First-principles data

GGA-PBE predicts that LuNaSSe [I41md, No. 109] (uniaxial strain ∥ [110]: +1%) has an electron effective mass of 0.38 electron masses.
PET-MAD-S 1.6 (machine-learned potential) gives In8As5Sb3 [Pm, No. 6] an elastic Debye temperature of 211.8 K.